First-principles data

At the ωB97M-V//ωB97X-D3(BJ) level, the gas-phase dissociation MoCp2Me2⁺ → MoCpMe2⁺ + Cp (remark: not checked against measurements; a ground state's spin is unsure) shows a 0 K dissociation energy of 4.03 eV.

At the transition-state theory on r²SCAN+rVV10 level, the ligand transfer F* + SiCl4 → Cl* + SiFCl3, which hands Cl to a top Hf atom (originally bonded to 5 F and 3 O) on F-terminated m-HfO2(-111) (18.3 F nm⁻²) (1.31 nm² surface cell) (remark: this method missed its lab check on barriers; the starting site has a lower form; the surface is metastable, as it has a lower form) shows a lg(r/s⁻¹) per free surface site at 150 °C, starting from the gas at a pressure of 1 Torr of -8.3, a lg(r/s⁻¹) per free surface site at 250 °C, starting from the gas at a pressure of 1 Torr of -6.7, a lg(r/s⁻¹) per free surface site at 350 °C, starting from the gas at a pressure of 1 Torr of -5.5, a common logarithm of the elementary-step rate constant in s⁻¹ at 150 °C, referenced to the adsorbed state of -2.3, a common logarithm of the elementary-step rate constant in s⁻¹ at 250 °C, referenced to the adsorbed state of 0.3 and a common logarithm of the elementary-step rate constant in s⁻¹ at 350 °C, referenced to the adsorbed state of 2.0.

At the RPBE on rescaled r²SCAN geometries level, an extra O atom in amorphous Ta50C25N25 (in one cell, at the most stable site, with nearby atoms Ta 1.98, Ta 1.99, Ta 2.17 Å away, without zero-point energy) (remark: not checked against measurements; a learned potential made the glass) shows a solution energy per atom at the most stable site relative to triplet O2 gas of -3.17 eV.

At the r²SCAN+rVV10 level, an antiparallel bilayer of SnSe2 with its upper layer shifted 1/6 of the cell's long diagonal from AbC CbA stacking (under a vertical pressure of 8 GPa, sites lettered from the bottom, anions in capitals, AbC AcB is at 1/3) (remark: not checked against measurements) shows a total energy (enthalpy) minus that of the AbC AcB stacking of 309.77 meV per unit cell, a vertical distance between the nearest atomic planes of adjacent layers of 2.740 Å and a potential step (top vacuum minus bottom vacuum) of 67.1 mV.

At the LAK on r²SCAN geometries level, an O atom (bonded to 2 Ga and 1 Zn; to 2 Ga and 2 Zn without the defect; 2.71 Å from the defect) at an O vacancy holding two H (charge 0; as two H on metals; the missing O was bonded to 2 Ga and 1 Zn; nearest metals Ga at 1.7 Å, Zn at 1.9 Å, Ga at 2.9 Å, Zn at 3.4 Å and Zn at 3.6 Å) in gallium zinc oxide (amorphous, 1 Ga per 5 Zn) (remark: such values missed their lab check; a learned potential made the glass; includes a lasting rearrangement of the glass) shows a NQCC C_Q for ¹⁷O of 5.48 MHz.

At the ωB97X-D3(BJ) level, gaseous SnHCl2⁻ (singlet, anion of: dichlorohydridotin) shows a Sn–H separation of 1.786 Å, a tin–chlorine distance (centre to ligand) of 2.477 Å, an angle between two Sn–Cl bonds of 98 deg and a Cl–Sn–H angle of 92 deg.

According to r2SCAN meta-GGA, a Mn_Ga center in wurtzite GaN [P6_3mc] has a shortest Mn–N bond length, q = -1 of 2.05 Å and an off-center displacement of Mn (charge state -1) of 0.02 Å.

According to r²SCAN+rVV10, monoclinic (P21/c) HfO2 with Si on 6.25% of the cation sites, with the dopants filling adjacent cation planes in turn, normal to the polar phase's c axis (stress-free, Hf30Si2O64 cell) has an average low-frequency dielectric constant at constant strain of 17.0, a lowest principal low-frequency permittivity at constant strain, electronic plus ionic of 14.4, an intermediate principal value of the clamped static dielectric tensor of 17.2 and a highest principal static k value at fixed strain of 19.6.

According to r²SCAN+rVV10, wurtzite ZnO alloyed with Mg at 4.17% of the cation sites (fully relaxed Zn46Mg2O48 supercell, one special quasi-random structure) has a mean Born effective charge of Zn, ⊥ c of 2.08 e, a mean c-axis Born effective charge of Zn of 2.13 e, a mean Born effective charge of Mg, ⊥ c of 1.91 e, a mean c-axis Born effective charge of Mg of 2.00 e, a mean Born effective charge of O, ⊥ c of -2.07 e and a mean c-axis Born effective charge of O of -2.12 e.

According to r²SCAN-D4//rev-vdW-DF2, solid Sn(C6H11S)4 (C6H11S has SMILES [S-]C1CCCCC1) (P42/n phase, molecular solid, 2 formula units in each primitive cell) (remark: the same calculation in rev-vdW-DF2 missed its lab check on differences between like compounds; melting and decomposition are ignored; this method overstates metal-organics' vapor pressures, on average over tenfold; a very soft mode may overstate the entropy and pressure) has a base-10 logarithm of the vapor pressure in Pa at 25 °C of -5.5, a base-10 logarithm of the vapor pressure in Pa at 175 °C of 3.6, a base-10 logarithm of the vapor pressure in Pa at 225 °C of 5.3, a base-10 logarithm of the vapor pressure in Pa at 275 °C of 6.8 and a T_sub at a vapor pressure of 1 Torr of 415 K.

At the DFT-LDA level, RP-phase Ba3Ti2O7 ((001) film at +2% biaxial strain, space group Fmm2, the ideal Ruddlesden-Popper cell's axes a ≤ b, single domain at 0 K and fixed strain) (remark: the same calculation in r2SCAN+rVV10 missed its lab check; the cell is polar, so this may be a frozen ferroelectric's response) shows a mean static dielectric constant ε_0 of 36.9, a static out-of-plane permittivity of 23.2, a static dielectric constant along a of 43.8, an ε_b(0) of 43.8 and a static permittivity parallel to the c axis of 23.2.

According to harmonic transition-state theory on rev-vdW-DF2, the reaction Ta((CH3)3CN)(N(CH3)2)2N* → Ta((CH3)3CN)(N(CH3)2)2* + N* on N-terminated ε-TaN(10-11) (remark: this method missed its lab check on barriers; no saddle was found on the path) has a base-10 logarithm of the forward reaction rate constant in s⁻¹ at 200 °C of 5.2, a base-10 logarithm of the forward reaction rate constant in s⁻¹ at 300 °C of 6.4, a base-10 logarithm of the forward reaction rate constant in s⁻¹ at 400 °C of 7.3 and a 300 °C reverse rate constant per site at unit coverages, log10(k/s⁻¹) of 5.3.